Crystal	Symmetry	Case	Functional	Remark	Mean in-plane Cauchy stress at a biaxial strain of 6% [GPa]	Mean in-plane Cauchy stress at a biaxial strain of 8% [GPa]	Mean in-plane Cauchy stress at a biaxial strain of 10% [GPa]	Mean in-plane Cauchy stress at a biaxial strain of 12% [GPa]	Mean in-plane Cauchy stress at a biaxial strain of 14% [GPa]
RuSi	Pm3̄m, cubic	biaxial tension, ε_xx = ε_yy, σ_zz = 0, z ⊥ (110)	r2SCAN meta-GGA	run without spin, though a magnetic state lies lower at the highest stress; past the first instability in r2SCAN	19.5	22.8	24.7	25.5	24.9